Calculated properties

Sc4P2SbAsO16 in Immm, under uniaxial strain of -2.4% in the [010] direction by PBEsol => energy at which optical absorption first reaches 10 per micrometre 4.526 eV, spectral reflectance at 589 nm 15.39 %, optical constant n at 589 nm 2.288, extinction coefficient at 589 nm 0.082, optical constant n at 193 nm 2.205, extinction coefficient at 193 nm 0.828